Calculated properties

Task: estimate the HSE06 result for hexagonal NbIrIn (P-62m) (remark: doubtful: it includes the strain energy of another functional's geometry).
Answer: formation energy -0.4 eV per atom

Task: estimate the HSE06 result for the (100) surface of MnFeAl2 (I-4m2) (5.4 Å film).
Answer: computed band gap 0.0 eV

Task: estimate the HSE06 result for Ba2SrSb2 (P-3m1).
Answer: computed smallest direct gap 1.086 eV and hole mass (harmonic mean over directions) 0.308 m_e

Task: estimate the r²SCAN+D3(BJ)-ATM result for the (101) surface plane of tetragonal Nb₅Al₃ (I4/mcm) (4.5 Å thick).
Answer: density of states within about 0.2 eV of the Fermi level 0.676 states/eV per atom

Task: estimate the r2SCAN result for a W atom occupying a Cd lattice site (W_Cd) in sphalerite-type cadmium telluride (1-in-16 replacement) (remark: doubtful).
Answer: net spin moment of the cell 0.208 μB and largest spin moment on one atom 0.145 μB

Q: What does r2SCAN give for a neutral F vacancy (V_F) (2-fold site) in monoclinic BaAg₂IrF₈ (P2/m) (36-atom simulation cell)?
A: The spin polarisation near the Fermi level is -54.91 %, the net spin moment of the cell is 2 μB and the largest spin moment on one atom is 0.553 μB.

Task: estimate the PBEsol result for an Ag atom occupying a Pb lattice site (Ag_Pb) (site 1 of 2) in rhombohedral Pb₂ZrNbO₆ (R3m) (1-in-8 replacement).
Answer: density of states within about 0.4 eV of the Fermi level 0.271 states/eV per atom

Task: estimate the PBEsol+DMFT result for tetragonal FeGa₅ (I4/mcm).
Answer: largest lasting moment of a d shell in the paramagnet 0.709 μB and largest instantaneous moment of a d shell 1.821 μB

Q: What does r2SCAN give for Li substituting for Pd in MnP-type PdSi (Pnma) (1 in 16)?
A: The substitution energy is 1.2 eV.

Q: What does PBEsol give for monoclinic Y₅ScNi₂Zn₄ (C2/m)?
A: The density of states within about 0.4 eV of the Fermi level is 0.707 states/eV per atom, the shear modulus (Hill average) is 37.31 GPa, the Young's modulus (Hill average) is 96.27 GPa, the highest zone-centre vibration of the computed cell is 213.3 cm⁻¹, the Poisson's ratio (Hill average) is 0.290 and the longitudinal speed of sound in a polycrystal is 4.588 km/s.

Task: estimate the r2SCAN result for orthorhombic VFe₂Pb₃ (Cmmm).
Answer: density of states within about 0.4 eV of the Fermi level 0.597 states/eV per atom, spin polarisation near the Fermi level 5.38 % and largest spin moment on one atom 2.755 μB

Q: What does LDA give for a neutral Sc vacancy (V_Sc) in rhombohedral Y₃Sc₂ (R-3m) (35-atom simulation cell)?
A: The density of states within about 0.4 eV of the Fermi level is 1.736 states/eV per atom.